DFT (r2SCAN) gives Sr5Sn2 (space group C2/c) an average net Bader charge per Sn atom of -2.62 e.

DFT (r2SCAN) gives Ga<sub>4</sub>Au<sub>3</sub>Ca (space group P4/mmm) an average net Bader charge per Ca atom of 1.48 e, an average net Bader charge per Au atom of -1.16 e and an average net Bader charge per Ga atom of 0.50 e.